Computed values

Calculations on the F–vacancy complex (F_O–V_O) in baddeleyite-type hafnium oxide (4-fold Hf-coordinated O site (mean distance 2.20 Å) and 3-fold Hf-coordinated O site (mean distance 2.08 Å), total magnetic moment 0 μB for q = +1 and 1 μB for q = 0) with r2SCAN (remark: such energies were too low in their lab check) yield a vertical photoionization energy (electron release from charge 0) of 1.22 eV.
With r2SCAN, we obtain for the Sb–Cl complex (Sb_Si–Clᵢ) in c-silicon (spin-polarized, total moment 0 μB at charge state +2 and 1 μB at charge state +1) (remark: one charge is never the lowest (negative U); the pair isn't bound at some charges; such energies were too low in their lab check) a vertical photoionization energy (electron release from charge +1) of 0.58 eV and a vertical emission energy if radiative (hole capture at charge +1) of 0.20 eV.
Calculations on Fe on Si's site in alpha-quartz SiO2 (space group P3221) (net spin 5 μB at charge -1 and 4 μB at charge -2) with HSE06 (remark: such energies were too low in their lab check) yield a vertical photoionization energy (electron release from charge -2) of 2.00 eV and a vertical emission energy if radiative (hole capture at charge -2) of 5.82 eV.
Calculations on Pt incorporated on the Ga sublattice (Pt_Ga) in β-gallium oxide (space group C2/m) (at the Ga site with 6 O neighbors (average distance 2.00 Å), spin moment 0 μB in the +1 charge state and 1 μB in the 0 charge state) with HSE06 (remark: such energies were too low in their lab check) yield a vertical photoionization energy (electron release from charge 0) of 2.25 eV.
With HSE06, we obtain for Fe at an interstitial site (Feᵢ) in beta-silicon nitride (spin-polarized, total moment 3 μB at charge state -1 and 2 μB at charge state -2, not the lowest-energy structure but a metastable one at charge state -2) (remark: such energies were too low in their lab check) a vertical photoionization energy (electron release from charge -2) of 1.56 eV and a vertical emission energy if radiative (hole capture at charge -2) of 4.20 eV.
Calculations on the Zn–vacancy complex (Zn_Ga–V_O) in IGZO (InGaZnO₄) (space group P2/m) (cation-ordered cell, O site with 2 Ga + 2 Zn neighbours and average bond length 1.99 Å, M = 1 μB at charge 0, M = 0 μB at charge -1) with DD-r²SCAN (remark: one charge is never the lowest (negative U); such values missed their lab check) yield a vertical photoionization energy (electron release from charge -1) of 1.81 eV and a vertical emission energy if radiative (hole capture at charge -1) of 2.27 eV.
Calculations on Rh at an interstitial site (Rhᵢ) in corundum (alumina) (spin-polarized, total moment 0 μB at charge state -1 and 1 μB at charge state -2) with r2SCAN (remark: the same atoms are lower as another defect; such energies were too low in their lab check) yield a vertical photoionization energy (electron release from charge -2) of 1.95 eV and a vertical emission energy if radiative (hole capture at charge -2) of 5.20 eV.